We ran OFR2 on AlIn$_{3}$AsSb$_{3}$ (Cm, monoclinic) and found that its energy of mixing from In4AsSb3 and Al4AsSb3 in the I-42m structure is 2.861 meV/atom.
We ran r2SCAN+D3(BJ) on Al$_{2}$In$_{2}$AsSb$_{3}$ (C2, monoclinic) (remark: doubtful: it includes the strain energy of another functional's geometry) and found that its energy of mixing from In4AsSb3 and Al4AsSb3 in the I-42m structure is -0.406 meV/atom.